double perovskite NaBa2ReO6; LAK; ΔEf: -2.6 eV per atom
CoNiSi4 in C2/m, monoclinic; PBEsol; ΔEf: -0.6 eV per atom
CoNiB2 in C2/m; PBEsol; minimum interatomic distance: 1.794 angstrom
cubic Laves phase Au2Na, neutral missing Na atom (v_Na), 24-site supercell, μ_Na at the Na-rich limit; PBEsol; defect formation enthalpy ΔHf: 1.5 eV